r2SCAN meta-GGA gives HfCaTeO6 (space group P-31c, no. 163) an atomic volume of 14 Å³ per atom.
r2SCAN meta-GGA predicts that Mg6CuAg intermetallic (space group I4/mmm, no. 139) has an electronic density of states at the Fermi level N(E_F) of 0.29 per eV per atom.
r2SCAN shifted to the HSE06 gap gives the yttrium gallium oxide YGaO3 (space group R-3c, no. 167) a refractive index at 589 nm (E ⊥ c) of 2.04 and a refractive index n in the crystallographic c direction at λ = 589 nm of 1.97.
r2SCAN meta-GGA predicts that Zr3Pd3Bi4 (space group I-43d) has an electron occupation of the 6p subshell per bismuth atom of 3.5 and an occupied Bi 6p band center relative to the valence band maximum of -2.98 eV.
r2SCAN+rVV10 predicts that the potassium uranium hafnium telluride K2U2HfTe6 (space group C2/m, no. 12) has a magnetisation μ_0M of 0.17 T and a spin polarization ratio at the Fermi level of 100 %.
r2SCAN meta-GGA predicts that YScAg6 intermetallic (space group C2/m, no. 12) has an electron occupation of the 4d subshell per yttrium atom of 2.3, an occupied Y 4d band center relative to the Fermi level of -2.42 eV, an electron occupation of the 3d subshell per scandium atom of 1.8, an occupied Sc 3d band center relative to the Fermi level of -2.06 eV, an electron occupation of the 4d subshell per silver atom of 9.8 and an occupied Ag 4d band center relative to the Fermi level of -5.11 eV.
r2SCAN meta-GGA predicts that Li2S5O16 (space group C2/c) has an electron effective mass m_e* along the b direction of 0.98 m₀, an effective electron mass at 2° to the a* axis of 1.0 m₀ and an electron effective mass along a direction 2° from [001] of 1.2 m₀.
r2SCAN meta-GGA predicts that Ti3Pd4Sn2 intermetallic (space group P-3m1, no. 164) has a DOS at the Fermi level (SOC included) of 0.45 per eV per atom.
r2SCAN meta-GGA predicts that LiTiSnP3O12 (space group R3c, no. 161) has a minimum P–O interatomic distance of 1.52 Å, a minimum Ti–O interatomic distance of 1.91 Å, a minimum Sn–O interatomic distance of 1.99 Å and a minimum Li–O interatomic distance of 2.16 Å.
r2SCAN+U gives V2O2F3 (space group P-1, no. 2) an elastic constant C11 of 178 GPa, an elastic constant C12 of 100 GPa, an elastic constant C13 of 51.9 GPa, an elastic constant C22 of 218 GPa, an elastic constant C23 of 51.9 GPa and an elastic constant C33 of 250 GPa.
r2SCAN + spin-orbit coupling gives Sc2CoAl3 intermetallic (space group P6_3/mmc, no. 194) a magnetocrystalline anisotropy K of 0.11 MJ/m³ and a magnetic anisotropy energy (MAE) of 0.068 meV per magnetic atom.
r2SCAN+rVV10 predicts that Ca2SeAt2 (space group R-3m, no. 166) has a ΔH_f of -1.9 eV atom⁻¹.
r2SCAN+rVV10 predicts that the dysprosium antimonide Dy4Sb3 (space group I-43d, no. 220) has a real relative permittivity (n² − k²) at 633 nm of 2.3 and an imaginary permittivity ε″ at 633 nm of 11.
r2SCAN+U+rVV10 predicts that the potassium magnesium cobalt chloride KMgCoCl5 (space group C2/c, no. 15) has an average QTAIM atomic volume of K of 21.1 Å^3, an average QTAIM atomic volume of Mg of 5.6 Å^3, an average QTAIM atomic volume of Co of 12.9 Å^3 and an average QTAIM atomic volume of Cl of 32.0 Å^3.
r2SCAN meta-GGA predicts that Ti4Co2Pt3 intermetallic (space group P-3m1, no. 164) has a ΔH_f of -0.7 eV atom⁻¹.
r2SCAN+rVV10 predicts that RuRbHCl6 (space group P-1, no. 2) has an electron occupation of the 3p subshell per chlorine atom of 5.4 and an occupied Cl 3p band center relative to the valence band maximum of -2.79 eV.